An O atom (bonded to 2 In and 1 Ga; 2.66 Å from the defect) at interstitial H (charge -1; as a hydroxyl; nearest metals Zn at 2.4 Å, Ga at 2.6 Å, In at 2.7 Å, In at 2.8 Å and Ga at 3.0 Å) in amorphous In-Ga-Zn oxide (In:Ga:Zn = 2:3:1) was studied in r²SCAN (remark: not checked against measurements; a learned potential made the glass; it may ionize in a larger cell; metals trap two of the electrons, and in HSE06 such forms are almost never as stable as charge +1; without the cell's charged background, about 0.2 eV higher per unit of positive charge; with the core hole its sign may differ), where its initial-state O 1s binding-energy shift (relative to its element's mean in the defect-free film) equals -0.45 eV and its initial-state O 1s binding-energy shift (relative to the same atom without the defect) equals -0.87 eV.

An O atom (bonded to 3 In; 3.11 Å from the defect) at an O vacancy holding two H (charge 0; as two H on metals; the missing O was bonded to 2 In and 1 Zn; nearest metals Zn at 1.9 Å, In at 2.2 Å, In at 2.4 Å, Zn at 3.2 Å and In at 3.4 Å) in amorphous oxide of In and Zn in the atomic ratio 5:1 was studied in r²SCAN (remark: not checked against measurements; a learned potential made the glass; the structure isn't a minimum in HSE06; with the core hole its sign may differ), where its initial-state O 1s binding-energy shift (relative to its element's mean in the defect-free film) equals -0.40 eV and its initial-state O 1s binding-energy shift (relative to the same atom without the defect) equals -0.02 eV.

Within r²SCAN, an O atom (bonded to 3 Zn; 3.14 Å from the defect) at an O vacancy (charge 0; the missing O was bonded to 1 Ga and 3 Zn; nearest metals Zn at 1.6 Å, Ga at 1.6 Å, Zn at 2.4 Å, Zn at 2.4 Å and Ga at 3.2 Å) in amorphous oxide of Ga and Zn in the atomic ratio 1:5 (remark: not checked against measurements; a learned potential made the glass; with the core hole its sign may differ) is found to have an initial-state O 1s binding-energy shift (relative to its element's mean in the defect-free film) of -0.61 eV and an initial-state O 1s binding-energy shift (relative to the same atom without the defect) of -0.42 eV.

An O atom (bonded to 2 Ga; 3.36 Å from the defect) at an O vacancy (charge +2; the missing O was bonded to 3 Ga; nearest metals Ga at 2.3 Å, Ga at 2.3 Å, Ga at 2.5 Å, Ga at 3.1 Å and Ga at 3.1 Å) in amorphous Ga2O3 was studied in r²SCAN (remark: not checked against measurements; a learned potential made the glass; without the cell's charged background, about 0.2 eV higher per unit of positive charge; with the core hole its sign may differ), where its initial-state O 1s binding-energy shift (relative to its element's mean in the defect-free film) equals -0.61 eV and its initial-state O 1s binding-energy shift (relative to the same atom without the defect) equals 0.47 eV.

Within r²SCAN, an O atom (bonded to 2 In and 1 Ga; 3.76 Å from the defect) at an O vacancy with one H 2.7 Å away (charge -1; as H on metal; the missing O was bonded to 1 In, 1 Ga and 1 Zn; the metals nearest to the vacant site are In at 1.3 Å, Ga at 1.6 Å, Zn at 2.7 Å, In at 3.1 Å and Ga at 3.4 Å) in a-InGaZnO4 model prepared by cooling at 270 K/ps (remark: not checked against measurements; a learned potential made the glass; metals trap two of the electrons, and in HSE06 such forms are almost never as stable as charge +1; without the cell's charged background, about 0.2 eV higher per unit of positive charge; with the core hole its sign may differ) is found to have an initial-state O 1s binding-energy shift (relative to its element's mean in the defect-free film) of -0.12 eV and an initial-state O 1s binding-energy shift (relative to the same atom without the defect) of 0.06 eV.

An O atom (bonded to 1 In and 2 Ga; 3.34 Å from the defect) at interstitial H (charge -1; as H on metal; nearest metals Ga at 1.6 Å, Ga at 2.9 Å, In at 2.9 Å, In at 3.0 Å and Ga at 3.2 Å) in amorphous oxide of In and Ga in the atomic ratio 3:1 was studied in r²SCAN (remark: not checked against measurements; a learned potential made the glass; usually not the lowest form at this charge; without the cell's charged background, about 0.2 eV higher per unit of positive charge; with the core hole its sign may differ), where its initial-state O 1s binding-energy shift (relative to its element's mean in the defect-free film) equals 0.43 eV and its initial-state O 1s binding-energy shift (relative to the same atom without the defect) equals 0.00 eV.

An O atom (bonded to 1 In and 2 Ga; 3.45 Å from the defect) at interstitial H (charge +1; as a hydroxyl; nearest metals Ga at 2.5 Å, In at 2.6 Å, In at 2.8 Å, In at 3.1 Å and In at 3.3 Å) in amorphous oxide with a metal composition of In:Ga:Zn = 3:2:1 was studied in r²SCAN (remark: not checked against measurements; a learned potential made the glass; without the cell's charged background, about 0.2 eV higher per unit of positive charge; with the core hole its sign may differ), where its initial-state O 1s binding-energy shift (relative to its element's mean in the defect-free film) equals 0.44 eV and its initial-state O 1s binding-energy shift (relative to the same atom without the defect) equals 0.35 eV.

An O atom (bonded to 4 In; 3.56 Å from the defect) at an O vacancy (charge 0; the missing O was bonded to 4 In; nearest metals In at 2.0 Å, In at 2.2 Å, In at 2.5 Å, In at 2.5 Å and In at 3.4 Å) in In2O3 with an amorphous structure was studied in r²SCAN (remark: not checked against measurements; a learned potential made the glass; it may ionize in a larger cell; with the core hole its sign may differ), where its initial-state O 1s binding-energy shift (relative to its element's mean in the defect-free film) equals -0.07 eV and its initial-state O 1s binding-energy shift (relative to the same atom without the defect) equals -0.12 eV.

Within r²SCAN, an O atom (bonded to 3 In; 3.99 Å from the defect) at interstitial H (charge +1; as a hydroxyl; nearest metals In at 2.5 Å, In at 2.6 Å, In at 2.6 Å, In at 2.8 Å and In at 3.1 Å) in amorphous oxide with a metal composition of In:Ga:Zn = 10:1:1 (remark: not checked against measurements; a learned potential made the glass; includes a lasting rearrangement of the glass; without the cell's charged background, about 0.2 eV higher per unit of positive charge; with the core hole its sign may differ) is found to have an initial-state O 1s binding-energy shift (relative to its element's mean in the defect-free film) of -0.36 eV and an initial-state O 1s binding-energy shift (relative to the same atom without the defect) of 0.15 eV.

Within r²SCAN, an O atom (bonded to 1 In, 1 Ga and 1 Zn; 3.40 Å from the defect) at an O vacancy (charge 0; the missing O was bonded to 1 In and 2 Ga; nearest metals Ga at 1.3 Å, In at 1.9 Å, Ga at 2.0 Å, Zn at 3.3 Å and Ga at 3.4 Å) in amorphous oxide with a metal composition of In:Ga:Zn = 1:4:1 (remark: not checked against measurements; a learned potential made the glass; with the core hole its sign may differ) is found to have an initial-state O 1s binding-energy shift (relative to its element's mean in the defect-free film) of -0.55 eV and an initial-state O 1s binding-energy shift (relative to the same atom without the defect) of 0.06 eV.

An O atom (bonded to 3 Ga; 2.93 Å from the defect) at an O vacancy (charge 0; the missing O was bonded to 3 Ga and 1 Zn; nearest metals Ga at 1.6 Å, Ga at 1.8 Å, Ga at 2.1 Å, Zn at 2.7 Å and Ga at 3.5 Å) in amorphous oxide of Ga and Zn in the atomic ratio 5:1 was studied in r²SCAN (remark: not checked against measurements; a learned potential made the glass; with the core hole its sign may differ), where its initial-state O 1s binding-energy shift (relative to its element's mean in the defect-free film) equals -0.23 eV and its initial-state O 1s binding-energy shift (relative to the same atom without the defect) equals -0.04 eV.

Within r²SCAN, an O atom (bonded to 2 In and 1 Ga; 2.61 Å from the defect) at an O vacancy (charge +2; the missing O was bonded to 2 Ga and 1 Zn; nearest metals Ga at 2.0 Å, Zn at 2.2 Å, Ga at 2.2 Å, Ga at 2.9 Å and Ga at 2.9 Å) in amorphous oxide with a metal composition of In:Ga:Zn = 1:3:2 (remark: not checked against measurements; a learned potential made the glass; without the cell's charged background, about 0.2 eV higher per unit of positive charge; with the core hole its sign may differ) is found to have an initial-state O 1s binding-energy shift (relative to its element's mean in the defect-free film) of 0.16 eV and an initial-state O 1s binding-energy shift (relative to the same atom without the defect) of 0.34 eV.

An O atom (bonded to 2 In and 2 Zn; 2.81 Å from the defect) at two interstitial H from a split H2 (charge 0; as one H on metal and a hydroxyl; the metals nearest to either H are Zn at 1.7 Å, In at 2.1 Å, In at 2.6 Å, In at 2.8 Å and In at 2.9 Å) in amorphous oxide of In and Zn in the atomic ratio 2:1 was studied in r²SCAN (remark: not checked against measurements; a learned potential made the glass; with the core hole its sign may differ), where its initial-state O 1s binding-energy shift (relative to its element's mean in the defect-free film) equals -0.04 eV and its initial-state O 1s binding-energy shift (relative to the same atom without the defect) equals -0.08 eV.

Within r²SCAN, an O atom (bonded to 2 In and 2 Zn; 3.18 Å from the defect) at an O vacancy (charge +2; the missing O was bonded to 2 In and 2 Zn; nearest metals In at 2.2 Å, Zn at 2.5 Å, Zn at 2.5 Å, Zn at 2.9 Å and Zn at 3.2 Å) in amorphous oxide with a metal composition of In:Ga:Zn = 5:1:6 (remark: not checked against measurements; a learned potential made the glass; includes a lasting rearrangement of the glass; without the cell's charged background, about 0.2 eV higher per unit of positive charge; with the core hole its sign may differ) is found to have an initial-state O 1s binding-energy shift (relative to its element's mean in the defect-free film) of 0.32 eV and an initial-state O 1s binding-energy shift (relative to the same atom without the defect) of 0.30 eV.

An O atom (bonded to 1 Ga and 3 Zn; 3.13 Å from the defect) at an O vacancy holding two H (charge 0; as two H on metals; the missing O was bonded to 4 Zn; nearest metals Zn at 1.8 Å, Zn at 2.1 Å, Zn at 2.4 Å, Zn at 2.8 Å and Ga at 3.4 Å) in amorphous oxide with a metal composition of In:Ga:Zn = 1:3:6 was studied in r²SCAN (remark: not checked against measurements; a learned potential made the glass; with the core hole its sign may differ), where its initial-state O 1s binding-energy shift (relative to its element's mean in the defect-free film) equals -0.42 eV and its initial-state O 1s binding-energy shift (relative to the same atom without the defect) equals 0.08 eV.

Within r²SCAN, an O atom (of a hydroxyl; neighbours Zn at 2.06 Å (which has 4 O), Zn at 2.07 Å (4 O), Zn at 2.12 Å (4 O); H at 0.972 Å; 0.97 Å from the defect) at interstitial H (charge +1; as a hydroxyl; nearest metals Zn at 2.3 Å, Zn at 2.4 Å, Zn at 2.5 Å, Zn at 2.8 Å and In at 3.3 Å) in amorphous oxide of In and Zn in the atomic ratio 1:3 (remark: not checked against measurements; a learned potential made the glass; includes a lasting rearrangement of the glass; without the cell's charged background, about 0.2 eV higher per unit of positive charge; with the core hole its sign may differ) is found to have an initial-state O 1s binding-energy shift (relative to its element's mean in the defect-free film) of 0.61 eV and an initial-state O 1s binding-energy shift (relative to the same atom without the defect) of 1.08 eV.

An O atom (bonded to 1 In and 3 Zn; 3.00 Å from the defect) at interstitial H (charge -1; as H on metal; nearest metals In at 1.8 Å, Zn at 1.8 Å, Zn at 2.8 Å, Zn at 2.9 Å and Zn at 3.0 Å) in amorphous oxide of In and Zn in the atomic ratio 1:5 was studied in r²SCAN (remark: not checked against measurements; a learned potential made the glass; usually not the lowest form at this charge; without the cell's charged background, about 0.2 eV higher per unit of positive charge; with the core hole its sign may differ), where its initial-state O 1s binding-energy shift (relative to its element's mean in the defect-free film) equals 0.09 eV and its initial-state O 1s binding-energy shift (relative to the same atom without the defect) equals 0.00 eV.

Within r²SCAN, an O atom (bonded to 2 In and 1 Ga; 2.89 Å from the defect) at an O vacancy with one H 2.4 Å away (charge -1; as H on metal; the missing O was bonded to 1 In, 1 Ga and 2 Zn; the metals nearest to the vacant site are Zn at 1.5 Å, Zn at 1.6 Å, In at 2.0 Å, Ga at 3.0 Å and Ga at 3.6 Å) in amorphous In-Ga-Zn oxide (In:Ga:Zn = 1:1:2) (remark: not checked against measurements; a learned potential made the glass; it may ionize in a larger cell; metals trap two of the electrons, and in HSE06 such forms are almost never as stable as charge +1; includes a lasting rearrangement of the glass; without the cell's charged background, about 0.2 eV higher per unit of positive charge; with the core hole its sign may differ) is found to have an initial-state O 1s binding-energy shift (relative to its element's mean in the defect-free film) of -0.92 eV and an initial-state O 1s binding-energy shift (relative to the same atom without the defect) of 0.15 eV.

Within r²SCAN, an O atom (bonded to 2 In and 2 Ga; to 2 In and 1 Ga without the defect; 3.68 Å from the defect) at interstitial H (charge -1; as H on metal; nearest metals In at 1.8 Å, In at 2.0 Å, Ga at 2.4 Å, Ga at 3.3 Å and Ga at 3.6 Å) in amorphous In-Ga oxide (In:Ga = 2:1) (remark: not checked against measurements; a learned potential made the glass; usually not the lowest form at this charge; without the cell's charged background, about 0.2 eV higher per unit of positive charge; with the core hole its sign may differ) is found to have an initial-state O 1s binding-energy shift (relative to its element's mean in the defect-free film) of 0.84 eV and an initial-state O 1s binding-energy shift (relative to the same atom without the defect) of 0.78 eV.

Within r²SCAN, an O atom (bonded to 3 Ga; 3.91 Å from the defect) at interstitial H (charge -1; as a hydroxyl; nearest metals Ga at 2.3 Å, Ga at 2.5 Å, In at 2.5 Å, Ga at 2.9 Å and In at 3.0 Å) in amorphous oxide of In and Ga in the atomic ratio 1:2 (remark: not checked against measurements; a learned potential made the glass; metals trap two of the electrons, and in HSE06 such forms are almost never as stable as charge +1; includes a lasting rearrangement of the glass; without the cell's charged background, about 0.2 eV higher per unit of positive charge; with the core hole its sign may differ) is found to have an initial-state O 1s binding-energy shift (relative to its element's mean in the defect-free film) of 0.07 eV and an initial-state O 1s binding-energy shift (relative to the same atom without the defect) of -0.27 eV.

An O atom (bonded to 3 Ga; to 4 Ga without the defect; 3.52 Å from the defect) at an O vacancy (charge +2; the missing O was bonded to 2 Ga and 1 Zn; nearest metals Zn at 1.7 Å, Ga at 2.2 Å, Ga at 2.6 Å, Ga at 3.1 Å and Zn at 3.1 Å) in amorphous oxide of Ga and Zn in the atomic ratio 2:1 was studied in r²SCAN (remark: not checked against measurements; a learned potential made the glass; includes a lasting rearrangement of the glass; without the cell's charged background, about 0.2 eV higher per unit of positive charge; with the core hole its sign may differ), where its initial-state O 1s binding-energy shift (relative to its element's mean in the defect-free film) equals -0.11 eV and its initial-state O 1s binding-energy shift (relative to the same atom without the defect) equals 0.25 eV.

Within r²SCAN, an O atom (bonded to 2 In and 2 Zn; 3.66 Å from the defect) at an O vacancy (charge +2; the missing O was bonded to 3 In and 1 Ga; nearest metals In at 2.2 Å, In at 2.3 Å, In at 2.5 Å, Ga at 2.6 Å and Ga at 3.1 Å) in amorphous In-Ga-Zn oxide (In:Ga:Zn = 2:1:3) (remark: not checked against measurements; a learned potential made the glass; without the cell's charged background, about 0.2 eV higher per unit of positive charge; with the core hole its sign may differ) is found to have an initial-state O 1s binding-energy shift (relative to its element's mean in the defect-free film) of -0.09 eV and an initial-state O 1s binding-energy shift (relative to the same atom without the defect) of 0.23 eV.

An O atom (bonded to 2 In and 2 Zn; 2.62 Å from the defect) at an O vacancy with one H 3.4 Å away (charge -1; as H on metal; the missing O was bonded to 3 In and 1 Zn; the metals nearest to the vacant site are Zn at 1.6 Å, In at 1.9 Å, In at 1.9 Å, In at 2.8 Å and In at 3.4 Å) in amorphous oxide of In and Zn in the atomic ratio 1:1 was studied in r²SCAN (remark: not checked against measurements; a learned potential made the glass; it may ionize in a larger cell; metals trap two of the electrons, and in HSE06 such forms are almost never as stable as charge +1; without the cell's charged background, about 0.2 eV higher per unit of positive charge; with the core hole its sign may differ), where its initial-state O 1s binding-energy shift (relative to its element's mean in the defect-free film) equals 0.26 eV and its initial-state O 1s binding-energy shift (relative to the same atom without the defect) equals 0.06 eV.

An O atom (bonded to 2 In and 2 Zn; 3.16 Å from the defect) at interstitial H (charge +1; as a hydroxyl; nearest metals Zn at 2.4 Å, Zn at 2.5 Å, Zn at 2.6 Å, Zn at 2.7 Å and In at 2.7 Å) in amorphous In-Zn oxide (In:Zn = 1:2) was studied in r²SCAN (remark: not checked against measurements; a learned potential made the glass; without the cell's charged background, about 0.2 eV higher per unit of positive charge; with the core hole its sign may differ), where its initial-state O 1s binding-energy shift (relative to its element's mean in the defect-free film) equals -0.15 eV and its initial-state O 1s binding-energy shift (relative to the same atom without the defect) equals -0.09 eV.

Within r²SCAN, an O atom (bonded to 1 In, 1 Ga and 1 Zn; 3.74 Å from the defect) at an O vacancy holding one H (charge -1; as H on metal; the missing O was bonded to 1 In, 1 Ga and 1 Zn; nearest metals Ga at 1.5 Å, In at 1.8 Å, Zn at 2.1 Å, In at 3.6 Å and In at 3.6 Å) in amorphous oxide with a metal composition of In:Ga:Zn = 2:1:1 (remark: not checked against measurements; a learned potential made the glass; it may ionize in a larger cell; metals trap two of the electrons, and in HSE06 such forms are almost never as stable as charge +1; without the cell's charged background, about 0.2 eV higher per unit of positive charge; with the core hole its sign may differ) is found to have an initial-state O 1s binding-energy shift (relative to its element's mean in the defect-free film) of -0.35 eV and an initial-state O 1s binding-energy shift (relative to the same atom without the defect) of -0.07 eV.

Within r²SCAN, an O atom (bonded to 1 In, 1 Ga and 2 Zn; 3.61 Å from the defect) at an O vacancy holding one H (charge -1; as H on metal; the missing O was bonded to 2 In, 1 Ga and 1 Zn; nearest metals In at 1.7 Å, Ga at 1.8 Å, Zn at 2.3 Å, In at 2.5 Å and Zn at 3.8 Å) in amorphous oxide with a metal composition of In:Ga:Zn = 4:1:1 (remark: not checked against measurements; a learned potential made the glass; metals trap two of the electrons, and in HSE06 such forms are almost never as stable as charge +1; without the cell's charged background, about 0.2 eV higher per unit of positive charge; with the core hole its sign may differ) is found to have an initial-state O 1s binding-energy shift (relative to its element's mean in the defect-free film) of 0.01 eV and an initial-state O 1s binding-energy shift (relative to the same atom without the defect) of 0.09 eV.

Within r²SCAN, an O atom (bonded to 2 In and 1 Zn; 3.70 Å from the defect) at an O vacancy (charge +2; the missing O was bonded to 4 In; nearest metals In at 2.3 Å, In at 2.5 Å, In at 2.6 Å, Zn at 3.2 Å and In at 3.4 Å) in amorphous oxide with a metal composition of In:Ga:Zn = 4:2:3 (remark: not checked against measurements; a learned potential made the glass; without the cell's charged background, about 0.2 eV higher per unit of positive charge; with the core hole its sign may differ) is found to have an initial-state O 1s binding-energy shift (relative to its element's mean in the defect-free film) of -0.92 eV and an initial-state O 1s binding-energy shift (relative to the same atom without the defect) of 0.28 eV.

An O atom (of a hydroxyl; neighbours Ga at 1.88 Å (which has 4 O), Ga at 1.90 Å (4 O); H at 1.003 Å; 1.0 Å from the defect) at interstitial H (charge +1; as a hydroxyl; nearest metals Ga at 2.4 Å, Ga at 2.5 Å, Zn at 2.8 Å, Zn at 2.8 Å and Ga at 3.0 Å) in amorphous oxide of Ga and Zn in the atomic ratio 1:1 was studied in r²SCAN (remark: not checked against measurements; a learned potential made the glass; without the cell's charged background, about 0.2 eV higher per unit of positive charge; with the core hole its sign may differ), where its initial-state O 1s binding-energy shift (relative to its element's mean in the defect-free film) equals 1.42 eV and its initial-state O 1s binding-energy shift (relative to the same atom without the defect) equals 2.26 eV.

Within r²SCAN, an O atom (bonded to 1 In and 2 Ga; 3.67 Å from the defect) at interstitial H (charge +1; as a hydroxyl; nearest metals In at 2.6 Å, Zn at 2.7 Å, In at 2.8 Å, Zn at 2.9 Å and In at 3.0 Å) in amorphous In-Ga-Zn oxide (In:Ga:Zn = 1:2:1) (remark: not checked against measurements; a learned potential made the glass; without the cell's charged background, about 0.2 eV higher per unit of positive charge; with the core hole its sign may differ) is found to have an initial-state O 1s binding-energy shift (relative to its element's mean in the defect-free film) of -0.12 eV and an initial-state O 1s binding-energy shift (relative to the same atom without the defect) of 0.13 eV.

An O atom (bonded to 1 In, 1 Ga and 2 Zn; 3.20 Å from the defect) at an O vacancy (charge +2; the missing O was bonded to 2 In, 1 Ga and 1 Zn; nearest metals In at 2.0 Å, Ga at 2.1 Å, In at 2.6 Å, Zn at 2.8 Å and Zn at 3.2 Å) in amorphous oxide with a metal composition of In:Ga:Zn = 3:1:2 was studied in r²SCAN (remark: not checked against measurements; a learned potential made the glass; includes a lasting rearrangement of the glass; without the cell's charged background, about 0.2 eV higher per unit of positive charge; with the core hole its sign may differ), where its initial-state O 1s binding-energy shift (relative to its element's mean in the defect-free film) equals 0.69 eV and its initial-state O 1s binding-energy shift (relative to the same atom without the defect) equals -0.06 eV.

Within r²SCAN, an O atom (bonded to 2 Ga; 3.86 Å from the defect) at interstitial H (charge +1; as a hydroxyl; nearest metals Ga at 2.5 Å, Ga at 2.6 Å, In at 2.7 Å, Ga at 3.2 Å and Ga at 3.4 Å) in amorphous oxide of In and Ga in the atomic ratio 1:5 (remark: not checked against measurements; a learned potential made the glass; includes a lasting rearrangement of the glass; without the cell's charged background, about 0.2 eV higher per unit of positive charge; with the core hole its sign may differ) is found to have an initial-state O 1s binding-energy shift (relative to its element's mean in the defect-free film) of -0.73 eV and an initial-state O 1s binding-energy shift (relative to the same atom without the defect) of -0.25 eV.

An O atom (bonded to 4 Zn; 2.92 Å from the defect) at an O vacancy holding one H (charge -1; as H on metal; the missing O was bonded to 1 Ga and 3 Zn; nearest metals Zn at 1.7 Å, Ga at 1.9 Å, Zn at 1.9 Å, Zn at 2.0 Å and Zn at 3.5 Å) in amorphous Ga-Zn oxide (Ga:Zn = 1:2) was studied in r²SCAN (remark: not checked against measurements; a learned potential made the glass; it may ionize in a larger cell; metals trap two of the electrons, and in HSE06 such forms are almost never as stable as charge +1; without the cell's charged background, about 0.2 eV higher per unit of positive charge; with the core hole its sign may differ), where its initial-state O 1s binding-energy shift (relative to its element's mean in the defect-free film) equals -0.16 eV and its initial-state O 1s binding-energy shift (relative to the same atom without the defect) equals -0.10 eV.